DFT results

Task: estimate the ωB97M-V//r2SCAN+rVV10 result for a neutral Pb atom on Si's site in H-terminated Si(001)-(2×1) under +1.5% in-plane strain (2.44 nm² surface cell) (remark: r2SCAN+rVV10 missed its lab check).
Answer: ΔE$_{seg}$ (L9 → L1, surface layer), <0 favourable 0.01 eV, E$_{seg}$, 9th → 2nd layer (negative if favorable) -0.24 eV, E$_{seg}$(9→3), inter-row site, negative = favourable -0.36 eV, segregation energy from the ninth to the third atomic layer (under a dimer row), negative if favourable 0.15 eV, fourth-layer segregation energy between the dimer rows, referenced to the ninth layer, negative if favourable -0.26 eV and segregation energy to the 4th atomic layer from the 9th, under a dimer row (negative = energetically favored) 0.20 eV